Calculations on the (100) surface of Na2AuBi [Cmcm] (ending in Na over AuBi, from the bulk band edges) with HSE06 yield an electron affinity of 1.92 eV.

Calculations on a (0 1 1)-oriented AgGaTeS surface [I2<sub>1</sub>2<sub>1</sub>2<sub>1</sub>, #24] (outermost layer Ag, subsurface Te, from the bulk band edges) with r2SCAN+rVV10 yield an electron affinity of 4.27 eV.

With r2SCAN+rVV10, we obtain for a (1 0 0)-oriented RbBaTaS<sub>4</sub> surface [Pnma, #62] (outermost layer Rb, subsurface 2 S, S, Ta and BaS, from the bulk band edges) an electron affinity of 2.81 eV.

Calculations on a (0 1 0)-oriented Cu<sub>2</sub>ZnSiTe<sub>2</sub>Se<sub>2</sub> surface [Fmm2, #42] (outermost layer half a layer of Cu<sub>2</sub>Te<sub>2</sub>, subsurface ZnSiSe<sub>2</sub>, from the bulk band edges) with HSE06 yield an electron affinity of 4.46 eV.

Calculations on a (0 0 1)-oriented AgPtGaO<sub>4</sub> surface [Imma, #74] (outermost layer half a layer of Ga, subsurface 2 O, from the bulk band edges) with r²SCAN yield an electron affinity of 3.72 eV.

With HSE06, we obtain for the (100) surface of MnC2O4·2H2O [C2/c] (ending in H over O, from the bulk band edges) an electron affinity of 2.03 eV.

Calculations on a (-1 1 1)-oriented FeNbF<sub>6</sub> surface [P-1, #2] (outermost layer F, subsurface 2 F, from the bulk band edges) with r2SCAN+U yield an electron affinity of 4.51 eV.

With HSE06, we obtain for a (1 0 0)-oriented cubic strontium titanium oxide surface [Pm-3m, #221] (outermost layer TiO<sub>2</sub>, subsurface SrO, from the bulk band edges) an electron affinity of 3.80 eV. In experiments on SrTiO3 (perovskite, Pm-3m), the electron affinity is 4.1 eV.

With r²SCAN, we obtain for a (0 0 1)-oriented orthorhombic lanthanum indium oxide surface (outermost layer 2 O, subsurface O, from the bulk band edges) an electron affinity of 2.30 eV.

Calculations on a (1 0 0)-oriented elpasolite CABB surface (outermost layer half a layer of Cs<sub>2</sub>Br<sub>2</sub>, subsurface AgBiBr<sub>4</sub>, from the bulk band edges) with r2SCAN+rVV10 yield an electron affinity of 3.10 eV.

With r2SCAN+rVV10, we obtain for a (1 1 0)-oriented Cd<sub>4</sub>BeTe<sub>5</sub> surface [I-4, #82] (outermost layer half a layer of Te, subsurface Cd, from the bulk band edges) an electron affinity of 4.27 eV.

With r²SCAN, we obtain for a (1 0 0)-oriented TiGeO<sub>4</sub> surface [I-4m2, #119] (outermost layer TiGeO<sub>4</sub>, subsurface TiGeO<sub>4</sub>, from the bulk band edges) an electron affinity of 4.61 eV.